According to r²SCAN+rVV10, a surface Al atom (bonded to 3 O, and to N of the adsorbate; 0.3 Å above the adsorbate-free surface's top heavy atom) beside intact adsorbed SiH2(NHtBu)2 on bare α-Al2O3(0001) (coverage 0.73 per nm²) (remark: partly dissociated, with a bond stretched by over 18%; a bond of the surface opens) has a shortest bond length Al-O of 1.73 Å, a longest bond length Al-O of 1.74 Å and a bond length Al-N (to the adsorbate) of 1.90 Å.